First-principles data

| Formula | Method | μ$_{tot}$ [D] |
|---|---|---|
| gaseous SiH3OC(CF3)(CHC(CF3)(O)) | ωB97X-D3(BJ) | 0.90 |